{"formula": "MgPd9Bi2", "sg": "P4/mmm", "xc": "r²SCAN", "size of the Bi NMR quadrupolar coupling CQ [MHz]": 36.5, "highest nuclear quadrupole resonance frequency of bismuth [MHz]": 6.08}
{"formula": "Ba2Mg3AlSn4", "sg": "P-4m2", "xc": "r²SCAN", "size of the Al NMR quadrupolar coupling CQ [MHz]": 2.49, "highest nuclear quadrupole resonance frequency of aluminum [MHz]": 0.748}
{"formula": "CsCaInCl6", "sg": "P312", "xc": "r2SCAN+rVV10", "size of the Ca NMR quadrupolar coupling CQ [MHz]": 0.735, "highest nuclear quadrupole resonance frequency of calcium [MHz]": 0.157, "electric field gradient (EFG) Vzz at indium nuclei [×10²¹ V/m²]": -0.59, "In-site field-gradient asymmetry parameter": 0.00, "size of the In NMR quadrupolar coupling CQ [MHz]": 11.1, "highest nuclear quadrupole resonance frequency of indium [MHz]": 1.84}
{"formula": "ScZn2Si2", "sg": "C2/m", "xc": "r²SCAN", "size of the Zn NMR quadrupolar coupling CQ [MHz]": 16.6, "highest nuclear quadrupole resonance frequency of zinc [MHz]": 4.83, "electric field gradient (EFG) Vzz at silicon nuclei [×10²¹ V/m²]": 3.78, "Si-site field-gradient asymmetry parameter": 0.39}